Calculated properties

Ir adatom at a close-packed Ag(100) step was studied in transition-state theory on RPBE with r²SCAN+rVV10's prefactor (remark: the same calculation in r2SCAN+rVV10 missed its lab check on barriers; the adatom is metastable, as it's lower once it enters or rearranges the surface), where its adatom jump rate per path on the terrace at 25 °C equals 1.8e-06 s⁻¹, its adatom jump rate per path on the terrace at 100 °C equals 0.0085 s⁻¹, its adatom jump rate per path on the terrace at 250 °C equals 130 s⁻¹ and its adatom jump rate per path on the terrace at 400 °C equals 27000 s⁻¹.